an O vacancy with added H near the interface of amorphous Al2O3 on amorphous InGaZnO4, 0.4 Å into the amorphous Al2O3 from interface 2
functional: HSE06
remark: one site in one model; the defect moves or rebonds away from this site; an unsure charge correction; a lower structure may be missing; the passivant doesn't stay bonded at the defect; its depth differs with its charge; not checked against measurements
passivation reaction energy (negative if exothermic) exchanging atoms with H2 molecules (Fermi level at mid-gap of amorphous InGaZnO4): -1.94 eV

Au on Si's site with added H near the interface of HfO2/SiO2 on Si0.75Ge0.25(001) strained to Si, 3.0 Å into the Si0.75Ge0.25 from interface 1, the upper (001) face of Si0.75Ge0.25 against SiO2
functional: HSE06
remark: one site in one model; not checked against measurements
passivation reaction energy (negative if exothermic) exchanging atoms with H2 molecules (Fermi level at mid-gap of Si0.75Ge0.25): 0.32 eV

oxygen vacancy with incorporated hydrogen near the interface of amorphous HfO<sub>2</sub> on amorphous SiO<sub>2</sub>, model 2, 0.3 Å from interface 1 on the amorphous HfO<sub>2</sub> side
functional: HSE06
remark: one site in one model; a lower structure may be missing; not checked against measurements
passivation reaction energy (negative if exothermic) exchanging atoms with H2 molecules (Fermi level at mid-gap of amorphous HfO2): -0.11 eV

Sn on Zn's site with added H near the interface of amorphous Al2O3 on ZnO(11-20), located in ZnO, interface 1 at a distance of 2.3 Å
functional: HSE06
remark: one site in one model; not checked against measurements
passivation reaction energy (negative if exothermic) exchanging atoms with H2 molecules (Fermi level at mid-gap of ZnO): -0.71 eV